Simulation summary

InGaZnO4 in a low-density amorphous state at 5.24 g/cm³, Zn atom (bonded to 4 O; 3.10 Å from the defect) at an O vacancy holding two H (charge +2; as one H on metal and a hydroxyl; the missing O was bonded to 2 Ga and 1 Zn; nearest metals Ga at 1.8 Å, Zn at 2.0 Å, Ga at 2.7 Å, Zn at 3.1 Å and Zn at 3.6 Å); DFT (r2SCAN) (remark: such values missed their lab check; a learned potential made the glass); nuclear quadrupole coupling constant C_Q of ⁶⁷Zn 38.5 MHz; EFG asymmetry parameter η 0.62